## Co$_3$NiSi$_4$ (R3, no. 146), -3% biaxial strain in the (0001) plane
r2SCAN results
DOS within ~0.2 eV of E$_F$: 0.401 states/eV per atom